Computed values

compound  system  theory  remark  result
P63/mmc Ti(0001) on I-42m Cu2HgSiTe4(001)  -  r2SCAN+rVV10  -  closest atomic contact across the interface 2.44 Å; interface dipole barrier 0.19 eV
In0.3125Al0.6875As0.875Sb0.125/In0.1875Al0.8125As0.75Sb0.25 on InP(001)  -  HSE06 + SOC  -  band offset CBM(In0.1875Al0.8125As0.75Sb0.25) − CBM(In0.3125Al0.6875As0.875Sb0.125) 0.145 eV; band offset VBM(In0.3125Al0.6875As0.875Sb0.125) − VBM(In0.1875Al0.8125As0.75Sb0.25) -0.048 eV; computed bandgap of In0.3125Al0.6875As0.875Sb0.125 1.535 eV; computed bandgap of In0.1875Al0.8125As0.75Sb0.25 1.631 eV
a-Al2O3/Ru interface  -  r2SCAN with HSE06 band edges  a learned potential made the glass; doubtful  barrier height ΦBp 3.824 eV
pyrite-type PdAs2(111) on top of tetragonal AgYTe2(101)  -  r2SCAN+rVV10  this method failed a lab check: work of separation  ideal work of separation 1.17 J/m^2
cubic LaSn3(111) on top of cubic V3Si(111)  -  r2SCAN+rVV10  -  ideal work of separation 2.68 J/m^2; closest atomic contact across the interface 2.68 Å; work function of LaSn3 minus that of V3Si -0.12 eV
cubic GeTe(110) on orthorhombic InOF(101)  -  r2SCAN+rVV10 with HSE06 band edges  -  band offset VBM(GeTe) − VBM(InOF) 3.75 eV; band offset CBM(GeTe) − CBM(InOF) 0.89 eV
GaTe on HgI2  -  r2SCAN+rVV10 with HSE06 band edges  -  band offset CBM(GaTe) − CBM(HgI2) 0.314 eV
fcc Pt(111) on top of D022 NbGa3(101)  -  r2SCAN+rVV10  -  ideal work of separation 4.30 J/m^2; closest atomic contact across the interface 2.33 Å; work function of Pt minus that of NbGa3 1.32 eV
tetragonal ZrSiSe(001) on cubic HfO2(111)  -  r2SCAN+rVV10 with HSE06 band edges  this method failed a lab check: a barrier's change between two metals on one substrate  barrier height ΦBn 2.44 eV; barrier height ΦBp 2.99 eV
TaRu on GaAs(110)  -  r2SCAN with HSE06 band edges  this method failed its lab check  barrier height ΦBn 0.61 eV; barrier height ΦBp 0.62 eV
CoAl(110)/B-ended W2B(001) interface  -  r2SCAN+rVV10  -  ideal work of separation 4.15 J/m^2; work of adhesion (limited to the metal's work of cohesion) 4.15 J/m^2; Young–Dupré contact angle 56 °; separation between the metal and substrate slabs 1.46 Å
GeO2/Ge(001) interface containing F interstitials  0.78×10¹⁴ atoms/cm²  r2SCAN  a nearly equal site gives another shift; includes band bending; an idealized interface; this method failed its lab check  electron potential energy step due to the dopant, GeO2 side minus Ge side 0.37 eV
ferroelectric orthorhombic ZrO2(110) on top of cubic CoSi2(110)  -  r2SCAN+rVV10  this method missed its lab check  out-of-plane electronic dielectric constant of the film 5.11
cubic InP(110) on orthorhombic BaZnF4(010)  -  r2SCAN+rVV10 with HSE06 band edges  -  band offset VBM(InP) − VBM(BaZnF4) 4.60 eV; band offset CBM(InP) − CBM(BaZnF4) -1.18 eV
interface between HfNi2Si2 and H-terminated diamond(100)  -  r2SCAN  -  interfacial energy 2.16 J/m^2
a-HfSiO4/Pt3Ru interface  -  r2SCAN  a learned potential made the glass; this method failed a lab check: effective work function on HfO₂  EWF 5.476 eV
α-Al(111) on top of cubic Si(111)  -  r2SCAN+rVV10  -  closest atomic contact across the interface 2.50 Å
orthorhombic W2C(010) on top of hexagonal AlN(10-10)  -  r2SCAN+rVV10  this method failed a lab check: work of separation  ideal work of separation 3.48 J/m^2
Co(0001)/W2C(111) interface  -  r2SCAN+rVV10  this method failed its lab check  ideal work of separation 3.99 J/m^2; work of adhesion (limited to the metal's work of cohesion) 3.99 J/m^2; Young–Dupré contact angle 56 °
Pa-3 CuS2(100) on I4/mmm K2MgH4(001)  -  r2SCAN+rVV10 with HSE06 band edges  this method failed a lab check: a barrier's change between two metals on one substrate  barrier height ΦBn 4.11 eV; barrier height ΦBp 0.49 eV
In(101)/La-ended La2SiO5(010) interface  -  r2SCAN+rVV10 with HSE06 band edges  -  barrier height ΦBn 2.18 eV
a-Ga0.9Sc0.1O0.91N0.39–4H-SiC interface  -  dielectric-dependent PBE0  a learned potential made the glass  computed forbidden gap width of the dielectric 3.576 eV
antifluorite Rh2P(111) on top of monoclinic LuTaO4(010)  -  r2SCAN+rVV10  -  closest atomic contact across the interface 2.21 Å; interface dipole barrier 0.45 eV
orthorhombic MoO3(100) on top of cubic C(110)  -  r2SCAN+rVV10  -  closest atomic contact across the interface 1.39 Å